Simulation summary

additional gallium atom in the amorphous HfO2 matrix, charge +2, Fermi level at mid-gap, mean over cells' lowest sites by r²SCAN+rVV10 on r²SCAN geometries (remark: not checked against measurements; a learned potential made the glass; charge or spin leaves the guest in some cells) → E_sol (ref. bulk Ga) 0.29 eV, formation energy with μ_Ga set to the energy of an isolated Ga atom -2.74 eV
H-free amorphous silicon oxycarbide with 9 at.% C (Si42C10O64 model), reaction Si-C + CH3OH → Si-OCH3 + H-C of one molecule with one Si-C bond, at one 2.05 Å bond picked for a low transition state, with the attacked Si bonded to 2 O and 2 C, and the leaving C to 4 Si at angles of 100°, 101° and 113° to the bond by transition-state theory on r²SCAN+rVV10 (remark: not checked against measurements; the glass is a bond-switching model; no tunnelling or back reaction) → lg A at 900 °C (prefactor A in s⁻¹, incl. ZPVE contribution) 9.8
a single Co adatom on two layers of pseudomorphic Mo on Ru(0001) by GGA-PBEsol (remark: the same calculation in r2SCAN+rVV10 missed its lab check on metal adatoms; functionals disagree on its spin; the added element's arrangement is assumed) → energy change on adsorbing an isolated atom on the surface (negative if bound) -5.028 eV
substitutional Mo on the Ti site in amorphous Ti35Al15N50, mean over sites by PBEsol on r²SCAN geometries (remark: not checked against measurements; a learned potential made the glass; the electronic state varies in some hops; some hops differ from the host atom's; sites were chosen for an easy hop of the host's atom) → difference in vacancy-mediated diffusion activation energy from Ti self-diffusion, taken as barrier difference less vacancy binding energy 0.37 eV
the reaction SiH(CH3)3* → SiH(CH3)2* + CH3* on Mo(110) precovered with 10.7 F per nm², 1.12 nm² cell by harmonic transition-state theory on rev-vdW-DF2 (remark: this method missed its lab check on clean surfaces' barriers; the layer has a lower arrangement that the search missed; the layer rearranges into a higher form than its reference, and a lower one may exist; only an estimate, as no saddle converged; may be too fast, as any rise to the separated fragments isn't counted) → log10(reaction probability per collision from the gas) at 300 °C, site blocking by the layer ignored -7.4
wurtzite GaN, cadmium-zinc pair (Cd_Ga–Zn_Ga), net spin 1 μB at charge -1 and 0 μB at charge -2, in a metastable form at charge -2 by HSE (remark: the pair isn't bound at some charges; from an extrapolated curve; such barriers missed their lab check, and real ones can be far lower) → classical activation energy for hole capture at charge -2, from the CC diagram 0.80 eV
zinc blende ZnS, aluminum-vacancy pair (Al_Zn–v_Zn), charge -1, atom: S with 3 Zn at 2.26 Å, 2.2 Å from the defect by r²SCAN ΔSCF (remark: such values missed their lab check, which had only other elements) → EB(S 2p) − EB(S 2p, perfect crystal) -1.31 eV, S 2p BE shift due to initial-state effects, relative to the perfect lattice -1.36 eV, final-state term of the S 2p CLS (referenced to the defect-free bulk) 0.05 eV
ZrHfO4 (Pc), carbon-scandium pair (C_O–Sc_Hf), polar orthorhombic phase, Hf and Zr in alternate (001) planes, charge +2, at a 3-fold site of O, C1 symmetry, local vibrational mode: the 2nd highest of 2, mainly a stretch of O-C by HSE06 at r²SCAN's lattice (remark: its lab check passed, but had no case like this) → harmonic frequency ω 972 1/cm